Simulation summary

When Mn<sub>6</sub>CdLi<sub>7</sub>Se<sub>7</sub>Br<sub>7</sub> (#143) is calculated with r2SCAN+U+rVV10, the E<sub>form</sub> is -1.26 eV atom⁻¹. We ran r²SCAN on NbMnN (#129) and found that its largest site-resolved magnetic moment is 2.85 μB, its μ_0M_s is 0.00 T, its magnitude of the spin polarisation P at the Fermi energy is 0.00 % and its FM stabilisation energy against the most favourable competing order is -138 meV per magnetic atom. When OsCr<sub>2</sub>CsO<sub>6</sub> (#149) is calculated with r2SCAN with spin-orbit coupling in second variation, the orbital contribution μ<sub>L</sub> to the moment of the most magnetic atom in r²SCAN is -0.025 μB. When GeI<sub>2</sub> (germanium diiodide) (#227) is calculated with r²SCAN, the shear modulus of elasticity is 9 GPa and the Young's modulus E is 23 GPa. When IrAu<sub>2</sub>Pt<sub>2</sub>O<sub>5</sub> (#31) is calculated with r²SCAN (remark: the magnetic order is undecided), the largest site-resolved magnetic moment is 0.13 μB, the μ_0M_s is 0.02 T, the magnitude of the spin polarisation P at the Fermi energy is 0.00 % and the FM stabilisation energy against the most favourable competing order is 2 meV per magnetic atom. We ran r2SCAN+rVV10 on PtScAs (#62) and found that its V/N is 16.9 A^3/atom. When farringtonite-type cobalt phosphate is calculated with r2SCAN+U, the magnetization M is 0.00 μ_B/atom. When Nb2Fe (I41/amd) is calculated with r²SCAN, the computed energy gap is 0.00 eV. We ran r2SCAN+rVV10 on SnLu<sub>2</sub>O<sub>4</sub> (#15) and found that its E<sub>form</sub> is -3.19 eV atom⁻¹. When Rh<sub>2</sub>Se<sub>3</sub> (#60) (no spin) is calculated with r2SCAN+rVV10, the ρ is 8.11 g/cm³, the cohesive energy per atom is 4.47 eV atom⁻¹ and the density of states at the Fermi level is 0.065 per eV per atom. We ran DD-r2SCANH on MgAl2O4 (I-42m) and found that its DD-r2SCANH minimum direct gap minus fundamental gap is 0.14 eV. When GaScCaO<sub>4</sub> (#14) (no spin) is calculated with r2SCAN+U, the ρ is 4.50 g/cm³. We ran r²SCAN on PdMn<sub>22</sub>B<sub>6</sub> (#225) and found that its largest site-resolved magnetic moment is 3.55 μB, its μ_0M_s is 0.00 T and its magnitude of the spin polarisation P at the Fermi energy is 0.00 %. We ran r²SCAN on the Fe<sub>4</sub>HfP<sub>2</sub>(301) surface (#136) and found that its specific surface energy is 1.98 J/m². When Ir<sub>5</sub>Ni<sub>3</sub>Ba<sub>2</sub> (#26) is calculated with r²SCAN, the V/N is 20.7 A^3/atom. We ran r²SCAN on HfFeSi3 (P63/mmc) and found that its V/N is 14.6 A^3/atom. We ran r²SCAN on Ni<sub>3</sub>Co<sub>5</sub> (#229) and found that its E<sub>form</sub> is 0.09 eV atom⁻¹. When BaNaB<sub>11</sub>C (#44) is calculated with derived from diffusion Monte Carlo on cohesion (with LDA's fixed nodes) and from the RPA on formation and cohesion (on r2SCAN's orbitals), the cohesive energy missed by the RPA is 0.36 eV atom⁻¹. We ran r2SCAN+rVV10 on GaCu<sub>5</sub>O<sub>3</sub>S (#14) and found that its E<sub>form</sub> is -0.78 eV atom⁻¹. When CrHfO5 (P21) is calculated with r2SCAN+rVV10, the computed min. direct gap is 2.11 eV. When BiSn<sub>2</sub>Nb (#57) is calculated with r2SCAN+rVV10, the magnetization M is 0.00 μ_B/atom. We ran r²SCAN on ReSi<sub>3</sub> (#70) (no spin) and found that its V/N is 14.3 A^3/atom. When RbNaN<sub>2</sub>O<sub>6</sub> (#122) is calculated with r²SCAN, the computed energy gap is 3.95 eV. We ran r²SCAN on BePdMn (#123) and found that its bulk modulus K is 136 GPa.